DFT results

* GaGePt₆Si in P-6: r²SCAN (remark: doubtful: the cell and its end members may not have kept one structure) excess enthalpy over a mechanical mixture of P-6 Pt₆GeSi₂ and P-6 Pt₆GeGa₂ -14.63 meV per atom